Computed values

1. TiCrN2 in P4/mmm: DFT-PBE lattice constant a 2.976 Å, lattice constant c 4.181 Å, density 5.735 g/cm³, mean distance to the nearest neighbour 2.090 Å, shortest distance between two atoms 2.090 Å
2. Ga5P4As in Imm2: DFT (r2SCAN) calculated smallest direct gap 1.766 eV [observed: GaP0.8As0.2 (alloy, F-43m): smallest direct gap = 2.44 eV (polycrystal, 1e+17 carriers per cm³, 300 K, electroreflectance)]
3. hexagonal MoN2Zr in No. 187, (11-20) face, thickness t = 6.0 Å: DFT-PBEsol surface energy 1.95 J/m²
4. hexagonal CN2Nb3 in No. 187: DFT-PBE lattice constant a 2.993 Å, lattice constant c 8.614 Å, density 7.921 g/cm³, mean distance to the nearest neighbour 2.233 Å, shortest distance between two atoms 2.227 Å
5. orthorhombic MoTi in No. 65, (100) face, thickness t = 9.4 Å: EAM (force field) surface energy 2.02 J/m²
6. BNbO4 in I41/amd, (110) surface, 6.7 Å film: PW91 ionization potential 7.78 eV
7. rhombohedral C8GeSi7 in No. 160, N-on-C substitution (site 2 of 8), 4.17% N substitution: r2SCAN+D3(BJ) calculated gap between filled and empty levels 0.000 eV
8. CSnTi2 MAX phase, Ta-on-Ti substitution, 25% Ta substitution: rSCAN density of states within about 0.4 eV of the Fermi level 0.467 states/eV per atom
9. trigonal BC2NbV2 in No. 156: MACE-MPA-0 (machine-learned potential) formation energy -0.45 eV per atom
10. cubic O6SnSr2Ti in No. 225: rigid-ion Morse (force field) (remark: doubtful: the cell and its end members may not have kept one structure) energy of mixing from SrTiO3 and SrSnO3 in the Pm-3m structure -2.790 meV/atom
11. tetragonal ClHfI5Rb2 in No. 107: DFT-PBE volume 44.2 Å³ per atom
12. A-Gd2O3, (0001) face, thickness t = 17.5 Å: HSE06+D3(BJ) electron affinity 1.68 eV [observed: Gd2O3 (Ia-3): electron affinity = 2.5 eV]
13. InAlPAs in Pm, neutral In-on-As antisite (site 2 of 3), 24-atom cell, from the pure elements: DFT (r2SCAN) (remark: doubtful: it includes the strain energy of another functional's geometry) formation energy 2.92 eV
14. trigonal Mg2O3Zn in No. 164: DFT-PBE calculated widest gap near the Fermi level 2.909 eV, calculated gap between filled and empty levels 2.909 eV
15. rhombohedral CoNiSi4 in No. 166, Ru-on-Co substitution, 1 in every 4 substituted: PET-OMat-S (machine-learned potential) substitution energy 0.72 eV
16. orthorhombic Ge3Pd4Pt2 in No. 38: DFT-PBE density of states within about 0.4 eV of the Fermi level 0.244 states/eV per atom, energy of mixing from Pt2Ge and Pd2Ge in the P-62m structure -29.09 meV/atom
17. Pt3Pd2 in C2/m, (001) surface, 8.7 Å film: WC work function 4.97 eV
18. monoclinic Al2AsGaSb2 in No. 8, Ge-on-Al substitution, 1 in every 10 substituted: DFT (r2SCAN) calculated gap between filled and empty levels 0.000 eV
19. trigonal AgScSn in No. 157, neutral Sc vacancy, 27 atoms per supercell, pure elements as reference: SevenNet-0 (machine-learned potential) formation energy 1.98 eV
20. rhombohedral GeSb2Se2Te2 in No. 160, 2D form, 1-layer: PBE+D2 (remark: doubtful) electron affinity 5.01 eV
21. rhombohedral Al5AsP4 in No. 160: DFT (LDA) formation energy -0.57 eV per atom
22. trigonal As2CaGaLi in No. 156: PET-MAD-S 1.6 (machine-learned potential) volume 21.3 Å³ per atom
23. monoclinic NbO8Sc2Ta in No. 3, neutral O vacancy (site 3 of 4), 24 atoms per supercell, pure elements as reference: optB88-vdW (remark: doubtful: it includes the strain energy of another functional's geometry) formation energy 7.17 eV
24. SrHfSb4 in Aem2, Sc substituting for Hf, 1 in 4: DFT-PBEsol density of states within about 0.4 eV of the Fermi level 0.453 states/eV per atom
25. triclinic BiSi15 in No. 1, large pair separation: DFT (r2SCAN) interaction energy of the pair (negative for attraction) 0.065 eV
26. trigonal Se3TeW2 in No. 156, P-on-Te substitution, 25% P substitution: hybrid DFT (HSE06) calculated widest gap near the Fermi level 0.852 eV, calculated gap between filled and empty levels 0.000 eV
27. orthorhombic AlGaTa2 in No. 47, (110) face, thickness t = 9.3 Å: DFT-PBEsol surface energy 1.87 J/m²
28. orthorhombic AsGaIn2P2 in No. 44, (010) face, thickness t = 8.3 Å: HSE06+D3(BJ) electron affinity 3.76 eV
29. monoclinic CrO2Pd in No. 12, neutral O vacancy, supercell size: 32 atoms: DFT (LDA) (remark: doubtful: the average over energy may be far from the value at the Fermi level itself, and can even change the other way) density of states within about 0.4 eV of the Fermi level 0.414 states/eV per atom
30. AlGe2SnY2, (100)-oriented film, thickness ≈ 10 Å, indices referred to the ordered cell, La substituted for the outermost Y: DFT (LDA) (remark: doubtful) density of states within about 0.2 eV of the Fermi level 0.527 states/eV per atom
31. ε-NTa in No. 189, (10-10) face, thickness t = 16.5 Å: DFT-PBE (remark: doubtful: it includes the strain energy of another functional's geometry) surface energy 2.71 J/m²
32. tetragonal rutile O2V, (001) face, thickness t = 4.2 Å: DFT-PBEsol mean distance to the nearest neighbour 1.799 Å, distance between the film's outermost nuclei 2.709 Å, shortest distance between two atoms 1.792 Å